Computed values

## ScMg2HfPd4 [R-3m]
r2SCAN meta-GGA results
formation enthalpy: -0.8 eV atom⁻¹

## Sr2Pd3AgIn4 [P-4m2]
r2SCAN meta-GGA results
per-atom electron population of the occupied Pd(4d) states: 9.4
occupied Pd 4d band center relative to the Fermi level: -3.00 eV
per-atom electron population of the occupied Ag(4d) states: 9.8
occupied Ag 4d band center relative to the Fermi level: -5.29 eV
per-atom electron population of the occupied In(5s) states: 1.3
occupied In 5s band center relative to the Fermi level: -5.63 eV

## TiNi4Al5 [P4/mmm]
r2SCAN meta-GGA results
stiffness coefficient c11: 225 GPa
stiffness coefficient c12: 121 GPa
stiffness coefficient c13: 136 GPa
stiffness coefficient c33: 206 GPa
stiffness coefficient c44: 133 GPa
stiffness coefficient c66: 115 GPa

## Ba3GaAs3 [Cmce]
r2SCAN+rVV10 results
VB1–VB2 splitting: 0.00 eV

## ZrZn3 [P63/mmc]
r2SCAN meta-GGA results
interband contribution to ε2 at 3 eV: 16
interband contribution to ε2 at 5 eV: 12

## Sc3Zr3MnAs2 [P-62m]
r2SCAN meta-GGA results
worst-axis ρ0λ: 46.0 ×10⁻¹⁶ Ω m²

## triclinic dysprosium disilicate
r2SCAN meta-GGA results
VB1–VB2 splitting: 0.06 eV

## ordered Ba0.5Ca1.5Ni [C2/m]
r2SCAN+rVV10 results
stiffness coefficient c44: 13.4 GPa
stiffness coefficient c55: 11.0 GPa
stiffness coefficient c66: 11.1 GPa
stiffness coefficient c15: 6.5 GPa
stiffness coefficient c25: -1.5 GPa
stiffness coefficient c35: 2.6 GPa